{"formula": "monoclinic scandium gallium aluminum sulfide (ScGa2AlS6)", "sg": "C2/c, No. 15", "xc": "DFT-r2SCAN", "elastic constant (C46) [GPa]": 9.4}
{"formula": "triclinic (CNS3Br)(AsF6)", "sg": "P-1, No. 2", "xc": "r2SCAN+rVV10", "electron mass (at 2° from a) [m_e]": 4.4, "electron mass (at 13° from [1−1−1]) [m_e]": 37}
{"formula": "tetragonal MnCu15Au4 intermetallic", "sg": "P4/mmm, No. 123", "xc": "DFT-r2SCAN", "states at the Fermi level [per eV per atom]": 0.30}
{"formula": "orthorhombic sodium uranium titanium sulfide (NaUTiS4)", "sg": "Imma, No. 74", "xc": "DFT-r2SCAN", "magnetisation [T]": 0.21, "spin polarisation at Fermi level [%]": 100}
{"formula": "cubic ytterbium indium carbide (Yb3InC)", "sg": "Pm-3m, No. 221", "xc": "DFT-r2SCAN", "states at the Fermi level per eV per atom of its element (Yb 5d)": 0.61, "states at the Fermi level per eV per atom of its element (Yb 4f)": 2.58, "states at the Fermi level per eV per atom of its element (In 5s)": 0.015, "states at the Fermi level per eV per atom of its element (In 5p)": 1.10, "states at the Fermi level per eV per atom of its element (C 2p)": 0.76}
{"formula": "orthorhombic ScZnAl2 intermetallic", "sg": "Cmcm, No. 63", "xc": "DFT-r2SCAN", "states at the Fermi level per eV per atom of its element (Sc 3d)": 0.52, "states at the Fermi level per eV per atom of its element (Zn 3d)": 0.011, "states at the Fermi level per eV per atom of its element (Al 3p)": 0.19}
{"formula": "hexagonal Ti4GeAsN2", "sg": "P-6m2, No. 187", "xc": "DFT-r2SCAN", "energy of formation [eV per atom]": -1.4}
{"formula": "rhombohedral lithium scandium sulfide (LiScS2)", "sg": "R-3m, No. 166", "xc": "DFT-r2SCAN", "elastic constant (C11) [GPa]": 140, "elastic constant (C12) [GPa]": 34.2, "elastic constant (C13) [GPa]": 24.4, "elastic constant (C33) [GPa]": 94.7, "elastic constant (C44) [GPa]": 27.9, "elastic constant (C14) [GPa]": -2.2}